At the PBEsol level, rhombohedral ordered GeS$_{0.25}$Se$_{0.5}$Te$_{0.25}$ [R3m, rhombohedral] (remark: doubtful: it relaxed to a cell whose proportions differ from the given one's by over 8%) shows a hole mass (harmonic mean over directions) of 0.160 m_e.

At the mBEEF level, triclinic Na$_{2}$InYIBr$_{5}$ [P1, triclinic] (remark: doubtful) shows an electron effective mass of 1.46 electron masses.

According to GLLB-SC, tetragonal ordered Sc$_{0.5}$Al$_{0.5}$N [P4/mmm, tetragonal] (at 6 GPa) has a computed smallest direct gap of 2.218 eV.

At the HSE06 level, monoclinic ordered Cs$_{0.25}$Na$_{0.25}$K$_{0.5}$I [P2/m, monoclinic] shows a formation energy of -1.62 eV per atom.